Calculated properties

formula & case & method & remark & result \\
\hline
incoming N atom adsorbed on Mo(110) with 10.7 O per nm² already on the surface & simulation cell of 1.12 nm² in the surface plane & rev-vdW-DF2 & the layer rearranges into a higher form than its reference, and a lower one may exist; the layer has a lower arrangement that the search missed & shortest bond from adsorbate N to surface Mo 1.96 Å \\
trimethyl(pyrrolidino)silane adsorbed on bare β-Mo2N(001) & coverage 0.69 per nm², intact & r²SCAN+rVV10 & the surface is metastable, as it has a lower form & shortest bond from adsorbate N to surface Mo 2.45 Å; largest change in Si-N bond length on adsorption 0.079 Å; largest change in C-N bond length on adsorption 0.049 Å; largest change in C-H bond length on adsorption 0.012 Å \\
HN(CH3)2 adsorbed on Si-terminated Mo3Si(110) & - & rev-vdW-DF2 & - & shortest bond from adsorbate N to surface Mo 2.37 Å; C-N bond length within the adsorbate 1.48 Å \\